DFT results

compound & theory & remark & result \\
\hline
RbNdS$_{2}$ (10-11)/CuInS$_{2}$ (110) stack & r²SCAN+rVV10 & - & work of interfacial separation 0.541 J m⁻²; shortest interfacial contact distance 2.33 Å; interface dipole Δ -1.79 eV \\
Sr$_{2}$TiO$_{4}$ (001)/orthorhombic BaTiO$_{3}$ (100) stack & r²SCAN+rVV10 & - & work of interfacial separation 3.09 J m⁻²; shortest interfacial contact distance 1.91 Å; interface dipole Δ -2.80 eV \\
Fd-3m HfMo2(111) on Fm-3m Au(111) & r²SCAN+rVV10 & - & work of interfacial separation 4.14 J m⁻²; shortest interfacial contact distance 2.66 Å; CPD -0.380 eV \\
ZrRu (110)/hexagonal BN (0001) stack & r²SCAN+rVV10 & this method failed a lab check: work of separation & work of interfacial separation 0.500 J m⁻² \\
Ru$_{2}$Si (100)/CaZn$_{2}$As$_{2}$ (0001) stack & r²SCAN+rVV10 & this method failed a lab check: work of separation & work of interfacial separation 2.90 J m⁻² \\
CsN$_{3}$ (112)/GaS (0001) stack & r²SCAN+rVV10 & - & work of interfacial separation 0.231 J m⁻²; shortest interfacial contact distance 3.41 Å; interface dipole Δ -0.250 eV \\
NaH (100)/SrTiO$_{3}$ (100) stack & r²SCAN+rVV10 & - & work of interfacial separation 0.980 J m⁻²; shortest interfacial contact distance 2.05 Å; interface dipole Δ -2.06 eV \\
MgMoN$_{2}$ (0001)/ScAl$_{3}$N$_{4}$ (010) [wurtzite (11-20)] stack & r²SCAN+rVV10 & - & work of interfacial separation 1.93 J m⁻²; shortest interfacial contact distance 2.00 Å; interface dipole Δ 0.592 eV \\
Na$_{4}$OI$_{2}$ (001)/YCuS$_{2}$ (100) stack & r²SCAN+rVV10 & - & work of interfacial separation 0.214 J m⁻²; shortest interfacial contact distance 3.02 Å; interface dipole Δ -0.560 eV \\
Ca$_{2}$PI (10-14)/MgO (100) stack & r²SCAN+rVV10 & - & work of interfacial separation 0.525 J m⁻²; shortest interfacial contact distance 2.46 Å; interface dipole Δ 0.869 eV \\
P63/mmc Na3P(0001) on Pm-3m BaSnO3(100) & r²SCAN+rVV10 & - & work of interfacial separation 1.79 J m⁻²; shortest interfacial contact distance 2.28 Å; interface dipole Δ -1.90 eV \\
C2/m NbAs2(20-1) on R3m MoS2(0001), fit 2 & r²SCAN+rVV10 & this method failed a lab check: work of separation & work of interfacial separation 0.391 J m⁻² \\